First-principles data

copper indium disulfide (CuInS2) (P6_3/mmc, No. 194), Zn(In), 1 in every 8 substituted / GGA-PBEsol / lattice constant a 3.829 Å / lattice constant c 13.88 Å / mean distance from the doped site to its 6 nearest neighbours 2.517 Å / change in volume per atom -1.828 %